First-principles data

compound, symmetry, system, method, remark, result
TiRhCoZn, "F-43m, No. 216", "(110) surface, 4.2 Å film", DFT-r2SCAN, -, density of electronic states g(E) within roughly 0.2 eV on either side of the Fermi level 0.672 states/eV per atom
BaSr2Sc2O6, "I4/mmm, No. 139", "(101) surface, 8.0 Å film", DFT-PBEsol, -, IP 4.5 eV
Ag5Cu4, "Fmmm, No. 69", "(010) surface, 4.0 Å film", DFT-PBEsol, doubtful, workfunction 4.6 eV
HfZrGe2As2, "P4mm, No. 99", "neutral V(Hf), 24-atom cell", DFT-HSE06, -, density of electronic states g(E) within roughly 0.4 eV on either side of the Fermi level 0.383 states/eV per atom